| Formula | Space group | System | Method | Remark | Result | measured |
|---|---|---|---|---|---|---|
| CuGe$_2$La$_2$Pd | P-6m2 | external pressure of 6 GPa | rev-vdW-DF2 | doubtful: the pseudopotential, basis or grid may have caused an error | lowest Γ-point phonon frequency excluding acoustic modes (imaginary reported as negative) -67.00 cm⁻¹ | - |
| Ag$_8$Au$_2$InSb | C2/m | external pressure of 2.5 GPa | DFT-PBEsol | - | lowest Γ-point phonon frequency excluding acoustic modes (imaginary reported as negative) 54.77 cm⁻¹ | - |
| Cu$_2$MgSSe$_3$Sn | Cm | - | PET-OMat-S (machine-learned potential) | - | lowest Γ-point phonon frequency excluding acoustic modes (imaginary reported as negative) 54.76 cm⁻¹ | - |
| zinc-blende CoN | - | under uniaxial strain of -4.5% in the [110] direction, other dimensions fixed | DFT-r2SCAN | - | lowest Γ-point phonon frequency excluding acoustic modes (imaginary reported as negative) 675.7 cm⁻¹ | - |
| AlNbW | Imma | - | DFT-HSE06 | - | lowest Γ-point phonon frequency excluding acoustic modes (imaginary reported as negative) 85.13 cm⁻¹ | - |
| Sn2Si3Ge5 | R3m | +2.25% shear strain between [0001] and [1-100] | PET-OMAD-S (machine-learned potential) | - | lowest Γ-point phonon frequency excluding acoustic modes (imaginary reported as negative) 31.46 cm⁻¹ | - |
| CuGa$_4$Pt | P4/mmm | - | PET-OMat-S (machine-learned potential) | - | lowest Γ-point phonon frequency excluding acoustic modes (imaginary reported as negative) 74.68 cm⁻¹ | - |
| FeKO$_6$Sc$_2$ | R-3 | in the KLa$_2$FeO$_6$ lattice | DFT-PBEsol | - | lowest Γ-point phonon frequency excluding acoustic modes (imaginary reported as negative) 47.00 cm⁻¹ | - |
| Rh$_2$TaZr | P4/mmm | - | HISS | - | lowest Γ-point phonon frequency excluding acoustic modes (imaginary reported as negative) 98.83 cm⁻¹ | - |
| O | Cmcm | external pressure of 1.5 GPa | vdW-DF-cx | - | lowest Γ-point phonon frequency excluding acoustic modes (imaginary reported as negative) 116.2 cm⁻¹ | - |
| 3R-MoSe2 | R3m | -0.75% uniaxial strain along [11-20] | PET-OMAD-S+D3(BJ) (machine-learned potential) | - | lowest Γ-point phonon frequency excluding acoustic modes (imaginary reported as negative) 169.0 cm⁻¹ | - |
| zinc-blende SZn | - | +1% [001] uniaxial strain | r2SCAN+D4 | - | lowest Γ-point phonon frequency excluding acoustic modes (imaginary reported as negative) 276.8 cm⁻¹; relative permittivity ε$_r$ (electronic contribution, averaged over directions) 5.433; long-wavelength index of refraction (isotropic average) 2.331; Δn (n$_e$ − n$_o$) 0.011 | unstrained SZn (cubic, F-43m): refractive index 2.35 (at 633 nm, bulk, mean index); unstrained SZn (wurtzite, P63mc): size of the birefringence 0.004 (single crystal, at 1400 nm); unstrained SZn (zincblende, F-43m): electronic permittivity 5.07 |
| VMo3N4 | P-3m1 | - | MACE-MPA-0 (machine-learned potential) | - | lowest Γ-point phonon frequency excluding acoustic modes (imaginary reported as negative) 113.0 cm⁻¹ | - |
| white P | P-1 | external pressure of 0.5 GPa | rVV10 | - | lowest Γ-point phonon frequency excluding acoustic modes (imaginary reported as negative) 23.51 cm⁻¹ | - |
| Cd$_2$CuPt$_3$ | P-3m1 | - | DFT-HSE06 | - | lowest Γ-point phonon frequency excluding acoustic modes (imaginary reported as negative) 40.26 cm⁻¹ | - |
| RbS$_2$Y | P6$_3$/mmc | - | DFT-r2SCAN | - | lowest Γ-point phonon frequency excluding acoustic modes (imaginary reported as negative) 47.26 cm⁻¹ | - |